Hf(OMe)4 adsorbed on Ru(0001), with a quarter layer of O in hcp hollows (2×2), non-dissociative adsorption, θ = 0.99 nm⁻² | r2SCAN+rVV10 | net Bader charge on the adsorbate: 0.09 e | work function change on adsorption: -0.80 eV
adsorbed Al(CH3CH(CH2)CH3) fragment on the mixed Al–Ir-terminated (110) facet of IrAl | rev-vdW-DF2 | net Bader charge on the adsorbate: 1.22 e | work function change on adsorption (one adsorbate per 1.02 nm²): -0.50 eV | highest harmonic wavenumber of the adsorbate: 3001 cm-1
SiH2(NEt2)2 adsorbed on bare Si(100), with buckled dimers (p(2×2)), non-dissociative adsorption, θ = 0.42 nm⁻² | r2SCAN+rVV10 (remark: partly dissociated, with a bond stretched by over 18%; at best metastable, as a reacted form is lower in r2SCAN+rVV10) | net Bader charge on the adsorbate: -0.88 e | vacuum level shift on adsorption: -0.80 eV
Ir(cyclo[CH2CHCHCHCHCH]) adsorbed on Ir(111) | rev-vdW-DF2 | net Bader charge on the adsorbate: 0.36 e | work function change on adsorption (one adsorbate per 1.03 nm²): -1.43 eV | highest harmonic wavenumber of the adsorbate: 3104 cm-1
C2H4 adsorbed on fluorinated rutile TiO2(110), with 5.2 terminal F and 5.2 bridging F per nm², coverage 0.87 per nm², intact | r2SCAN+rVV10 (remark: the surface is metastable, as it has a lower form) | net Bader charge on the adsorbate: 0.04 e | vacuum level shift on adsorption: -0.06 eV
CHCCHCHCC adsorbed on Mo(111) | rev-vdW-DF2 | net Bader charge on the adsorbate: -2.89 e | work function change on adsorption (one adsorbate per 1.2 nm²): -0.14 eV | highest harmonic wavenumber of the adsorbate: 3046 cm-1
atomic O adsorbed on fluorinated α-Al2O3(1-102), with 8.2 terminal F and 8.2 bridging F per nm², θ = 0.82 nm⁻² | r2SCAN+rVV10 (remark: the gap nearly closes, so it's sensitive to the cell and method; the surface is metastable, as it has a lower form; a bond of the surface opens) | net Bader charge on the adsorbate: -1.70 e | vacuum level shift on adsorption: -0.68 eV | magnitude of the adsorbate's Hirshfeld spin moment: 0.01 μB
thiophene adsorbed on bare CoSi2(111), ending in a Si-Co-Si trilayer, non-dissociative adsorption, θ = 0.91 nm⁻² | r2SCAN+rVV10 | net Bader charge on the adsorbate: -1.08 e | work function change on adsorption: -0.96 eV
O2/RuO2(110) adsorption system with a bare substrate, non-dissociative adsorption, θ = 0.85 nm⁻² | r2SCAN+rVV10 (remark: the slab's magnetism is unchecked; the slab's magnetism is probably much exaggerated) | net Bader charge on the adsorbate: -0.51 e | work function change on adsorption: 0.37 eV | magnitude of the adsorbate's Hirshfeld spin moment: 0.62 μB
SiH3(NMe2) adsorbed on hydroxylated bixbyite Y2O3(111), with 3.1 bridging OH per nm², coverage 0.52 per nm², intact | r2SCAN+rVV10 | net Bader charge on the adsorbate: 0.02 e | vacuum level shift on adsorption: 0.31 eV
RuCl adsorbed on Ru/Si-terminated CsCl-type RuSi(110) | rev-vdW-DF2 | net Bader charge on the adsorbate: -0.83 e | work function change on adsorption (one adsorbate per 0.97 nm²): 0.57 eV | highest harmonic wavenumber of the adsorbate: 394 cm-1
BH2 adsorbed on Rh(111) precovered with 4.0 Cl per nm², 1.01 nm² cell | rev-vdW-DF2 | net Bader charge on the adsorbate: 0.14 e | work function change on adsorption: 0.05 eV | highest harmonic wavenumber of the adsorbate: 2509 cm-1
adsorbed MoO(NH3)Cl4 on β-phase Mo2N(001) with a mixed Mo–N termination | rev-vdW-DF2 | net Bader charge on the adsorbate: -1.57 e | work function change on adsorption (one adsorbate per 1.08 nm²): 0.48 eV | highest harmonic wavenumber of the adsorbate: 3440 cm-1
AlHI adsorbed on Al-terminated γ-TiAl(110) | rev-vdW-DF2 (remark: some starts fell apart, so it may be short-lived) | net Bader charge on the adsorbate: -0.80 e | work function change on adsorption (one adsorbate per 1.37 nm²): 0.33 eV | highest harmonic wavenumber of the adsorbate: 1267 cm-1
W(CO)6 on an a-HfO2 surface with an OH density of 6.7 nm⁻², non-dissociative adsorption, θ = 0.84 nm⁻² | r2SCAN+rVV10 (remark: one small patch, and a learned potential made the glass) | net Bader charge on the adsorbate: -0.03 e | vacuum level shift on adsorption: -0.03 eV
PH3 adsorbed on clean Ge(100)-(2×2), primitive cell, buckled dimers, non-dissociative adsorption, θ = 0.78 nm⁻² | r2SCAN+rVV10 | net Bader charge on the adsorbate: 0.18 e | vacuum level shift on adsorption: -0.64 eV
NiCp2 adsorbed on bare cubic TaN(100), distorted, non-dissociative adsorption, θ = 0.65 nm⁻² | r2SCAN+rVV10 (remark: partly dissociated, with a bond stretched by over 18%; the thin slab distorts; the surface is metastable, as it has a lower form) | net Bader charge on the adsorbate: -0.94 e | work function change on adsorption: -0.12 eV | magnitude of the adsorbate's Hirshfeld spin moment: 0.02 μB
adsorbed CHNH2 on Si-terminated NiSi2(111) | rev-vdW-DF2 | net Bader charge on the adsorbate: -0.37 e | work function change on adsorption (one adsorbate per 1.15 nm²): -0.81 eV | highest harmonic wavenumber of the adsorbate: 3506 cm-1
Al(CH3)2Cl_ad on the NiAl(110) facet terminated by both Al and Ni in the presence of 12.8 preadsorbed aluminum atoms per nm², surface cell area 0.94 nm² | rev-vdW-DF2 | net Bader charge on the adsorbate: -0.35 e | work function change on adsorption: 0.23 eV | highest harmonic wavenumber of the adsorbate: 3003 cm-1
WF6/hexagonal La2O3(0001) (clean), non-dissociative adsorption, θ = 0.83 nm⁻² | r2SCAN+rVV10 (remark: a bond of the surface opens) | net Bader charge on the adsorbate: -0.67 e | vacuum level shift on adsorption: 1.26 eV
SiN(C(CH3)(NCH3))(CH3) adsorbed on Sc/Si-terminated ScSi(010) (axes c < a < b) | rev-vdW-DF2 (remark: the program warned about an electronic state) | net Bader charge on the adsorbate: -1.01 e | work function change on adsorption (one adsorbate per 1.16 nm²): -0.35 eV | highest harmonic wavenumber of the adsorbate: 3065 cm-1
CH3C(CH)N adsorbed on Si-terminated hexagonal MoSi2(10-11) | rev-vdW-DF2 | net Bader charge on the adsorbate: -1.86 e | work function change on adsorption (one adsorbate per 1.07 nm²): -0.51 eV | highest harmonic wavenumber of the adsorbate: 3045 cm-1
Co(CO)3(NO) adsorbed on β-Si3N4(0001) with 6.0 NH2 and 6.0 NH per nm², coverage 0.67 per nm², intact | r2SCAN+rVV10 | net Bader charge on the adsorbate: -0.03 e | vacuum level shift on adsorption: 0.15 eV
CF2 adsorbed on bare Al(111), coverage 0.91 per nm², intact | r2SCAN+rVV10 (remark: at best metastable, as a reacted form is lower in r2SCAN+rVV10; some Bader basins are ill defined) | net Bader charge on the adsorbate: -1.38 e